* orthorhombic Mg2NaF5 (Cmcm): HSE06 hybrid DFT computed band gap 8.49 eV
* rhombohedral Mg4NaP3 (R-3m): Boltzmann equation in r2SCAN+rVV10 share of the lattice thermal conductivity that is tunnelling between modes at 300 K by the Boltzmann equation in r2SCAN 11.40 %, ratio of the best direction's lattice thermal conductivity to the worst's at 300 K by the Boltzmann equation in r2SCAN 2.09, lattice thermal conductivity in its worst direction at 300 K by the Boltzmann equation in r2SCAN 1.63 W/(m K), mean width of the phonons, as a share of their frequency, at 300 K by the Boltzmann equation in r2SCAN 5.20 %, mean lattice thermal conductivity at 300 K by the Boltzmann equation in r2SCAN 2.82 W/(m K)